First-principles data

According to r²SCAN, the 119Sn Mössbauer effect in monoclinic Hf3Sn2S8 (C2/m, no. 12) has an isomer shift against CaSnO3 or SnO2 (Sn) of 3.76 mm/s, a quadrupole splitting (Sn) of 0.53 mm/s, a field gradient Vzz (Sn) of -6.13 ×10²¹ V/m² and a field gradient's asymmetry (Sn) of 0.52.